[r2SCAN+SOC] hexagonal intermetallic LaSc3 [P-6m2, hexagonal]: density of states within about 0.2 eV of the Fermi energy = 1.579 states/eV per atom, average Fermi velocity = 2.167 10⁵ m/s
[MS0] trigonal tin mercury zinc telluride (Sn2HgZn3Te6) [P3m1, trigonal] (remark: doubtful: it includes the strain energy of another functional's geometry): ΔEf = -0.2 eV per atom
[DFT-HSE06] tetragonal ordered Sn0.125Ge0.625Si0.25 [I-4, tetragonal] (remark: doubtful: it includes the strain energy of another functional's geometry): ΔEf = 0.0 eV per atom
[SevenNet-0 (machine-learned potential)] tetragonal ordered ZnS0.8Te0.2 [I-4m2, tetragonal]: single-crystal elastic constant C44 = 30.28 GPa, ν (Hill average) = 0.335, longitudinal sound velocity vl (polycrystalline) = 4.669 km s⁻¹, vt (polycrystal) = 2.325 km s⁻¹, Debye temperature from elastic constants = 277.4 K
[r2SCAN-L] orthorhombic intermetallic IrPt [Pmma, orthorhombic]: ΔEf = 0.2 eV per atom
[MACE-MPA-0 (machine-learned potential)] monoclinic AlGaIn2P3Sb [Cm, monoclinic]: atomic volume = 26 Å³/atom
[DFT-r2SCAN] monoclinic YLaRbKTe2S2 [P2/m, monoclinic]: average high-frequency dielectric constant = 4.956, n_avg (long-wavelength limit, mean over directions) = 2.226
[DFT-HSE06] Zr3VC4 [Cmmm]: ΔEf = -0.8 eV per atom
[rVV10] Ge2Bi2STe4 [R3m]: electron effective mass = 0.22 m_0
[rev-vdW-DF2] orthorhombic titanium platinum tin silicide (Ti4Pt4Sn3Si) [Amm2, orthorhombic]: hole effective mass mh* harmonically averaged over directions = 0.846 m_0
[PET-OMAD-S+D3(BJ) (machine-learned potential)] trigonal indium aluminum nitride (InAl5N6) [P31m, trigonal]: average lattice thermal conductivity at 300 K = 77.23 W/(m·K), phonon thermal conductivity κph in the plane normal to c at 300 K = 74.59 W/(m·K), lattice thermal conductivity κL along c at 300 K = 82.53 W/(m·K), mean phonon thermal conductivity κph at 300 K, excluding phonon-isotope scattering = 77.49 W/(m·K)
[DFT-PBEsol] monoclinic BaSbAuTe3 [P2_1/m, monoclinic]: lowest q = 0 optical phonon frequency ν_opt (minus sign if imaginary) = 26.96 1/cm
[MACE-MPA-0 (machine-learned potential)] monoclinic TiSi3C4 [Cm, monoclinic]: atomic volume = 11 Å³/atom
[DFT-HSE06] orthorhombic gallium aluminum arsenide (Ga5AlAs6) [C222, orthorhombic]: electron effective mass = 0.07 m_0
[DFT-HSE06] orthorhombic intermetallic MgHfZnGa [Pmmm, orthorhombic], (010)-plane biaxial strain: +2.25%: theoretical band gap = 0.0 eV
[optB88-vdW] 3R-niobium diselenide, under uniaxial strain of -1.5% in the [11-20] direction: theoretical band gap = 0.0 eV [experiment: unstrained NbSe2 (trigonal prismatic polymorph): band gap = 0 eV (a metal, no gap)]